Compound, Space group, Case, Theory, Remark, Result
CuAu₅Ag₂In₆Sn₂, Fmm2, -, r²SCAN, -, cell volume per atom 21 A^3/atom
Hf₂TaS₃Se₃, P3m1, "neutral sulfur-on-hafnium antisite defect (site 1 of 2), 36-atom cell, from the pure elements", rVV10, -, formation energy 5.2 eV
Rh-Pd compound RhPd₄, R3̄m, "(101̄1) face, 7.1 Å film", r²SCAN, -, electron work function 4.9 eV
CdSiP₂ chalcopyrite, -, "manganese substituting for cadmium, 1 in 10", PBEsol+SOC, -, net spin magnetisation per cell 5 μB; maximum atom-resolved spin moment 4.080 μB; max. abs. orbital moment on a single atom 0.006 μB
Zr-V-Pt compound ZrVPt₆, P4/mmm, "neutral vanadium vacancy, 32-atom cell", PBEsol, -, DOS within ~0.4 eV of EF 0.745 states/eV per atom; spin polarisation near the Fermi level 29.16 %; net spin magnetisation per cell 1.353 μB; maximum atom-resolved spin moment 0.794 μB
Sr-Mg-Pd compound SrMgPd, Pnma, -, r²SCAN, -, lattice parameter a 7.597 Å; cell length b 4.500 Å; c-axis lattice parameter 8.754 Å; crystallographic density Dx 4.847 g/cc; average nearest-neighbor distance 2.905 Å; minimum interatomic distance 2.750 Å
La-Pd-Ni-Cu compound La₂PdNiCu, P2₁/m, "(001) face, 14.0 Å film", HSEsol, -, theoretical Eg 0.0 eV
SrCuO4, P-1, -, MACE-MPA-0 (machine-learned potential), doubtful: it relaxed to a cell whose proportions differ from the given one's by over 8%, ΔEf -1.3 eV/atom
Ag₂CuPTe₄, I4̄, "gold substituting for copper, 1 in 4", r²SCAN0, -, theoretical maximum gap around the Fermi energy 1.453 eV; theoretical HOMO-LUMO gap 1.453 eV
Mg-Y-Pt-Pd compound Mg₃Y₃PtPd₂, P6̄2m, "(101̄0) face, 6.3 Å film", HSE06, -, DOS within ~0.2 eV of EF 0.626 states/eV per atom
Mo-Rh compound MoRh₄, C2/m, "tungsten substituting for molybdenum, 1 in 6", HSE06, -, DOS within ~0.4 eV of EF 0.804 states/eV per atom
lanthanum platinum arsenide (LaPtAs), P6̄m2, -, PBEsol, -, elastic stiffness constant C13 63.15 GPa; elastic stiffness constant C33 138.3 GPa; elastic stiffness constant C44 43.05 GPa; νH 0.327; longitudinal wave speed cL in a polycrystal 4.082 km s⁻¹; aggregate shear-wave velocity VS 2.071 km s⁻¹
scandium tantalum oxide (ScTaO₄), P2₁, -, PBEsol, -, shear modulus (VRH average) 99.59 GPa; E_Hill 256.6 GPa; νH 0.288; longitudinal wave speed cL in a polycrystal 6.712 km s⁻¹; aggregate shear-wave velocity VS 3.663 km s⁻¹
stannite-type Cu₂CdSnS₄, -, "iron substituting for copper, 1 in 8", PBEsol+SOC, -, net spin magnetisation per cell 3.075 μB; maximum atom-resolved spin moment 2.784 μB; max. abs. orbital moment on a single atom 0.091 μB
Y₈As₃Te₄Se, R3̄m, -, HSE06, -, DOS within ~0.4 eV of EF 0.330 states/eV per atom
CrB-type NiB, -, -, HISS, -, DOS within ~0.4 eV of EF 0.172 states/eV per atom
Pt-Au compound Pt₄Au, C2/m, -, PBEsol, -, incompressibility 261 GPa
Mn-Ru-Co-Ga compound MnRuCoGa, F4̄3m, "(110) face, 4.1 Å film", r²SCAN, -, average nearest-neighbor distance 2.518 Å; slab thickness d between the centres of the outermost atoms 3.180 Å; minimum interatomic distance 2.491 Å
Co-Pt-Cu compound Co₂Pt₂Cu, Imm2, "(010) face, 7.2 Å film", HISS, -, theoretical Eg 0.0 eV
nickel zinc carbide (Ni₆Zn₂C), Fm3̄m, "neutral zinc vacancy, 36-atom cell", r²SCAN, -, DOS within ~0.4 eV of EF 0.801 states/eV per atom
NbRuNiAl, F-43m, "(110) surface, 4.3 Å film", r²SCAN, -, theoretical Eg 0.0 eV
K₃NO₃, I4cm, "strontium substituting for potassium (6-fold site), 16.7% Sr", PBEsol, -, net spin magnetisation per cell 1 μB; maximum atom-resolved spin moment 0.173 μB
Eu-Hg compound EuHg₃, -, "(0001) thin film, about 8 Å thick", HSE06, not the ground state, maximum atom-resolved spin moment 7.138 μB
lanthanum rhodium silver arsenide (La₂Rh₄AgAs₃), C222, "palladium substituting for rhodium (site 2 of 3), 1 in 12", r²SCAN, -, substitution energy 0.4 eV